DFT results

| Formula | Symmetry | System | Method | Remark | Result |
|---|---|---|---|---|---|
| AgMgSb | P4/nmm, no. 129 | on the lattice of KMgSb | PBE | doubtful | average DOS within approximately ±0.2 eV of the Fermi level 0.179 states/eV per atom |
| 4H-Ag | P63/mmc | - | PBE | - | average DOS within approximately ±0.2 eV of the Fermi level 0.272 states/eV per atom; ⟨v_F⟩ 13.57 10⁵ m/s |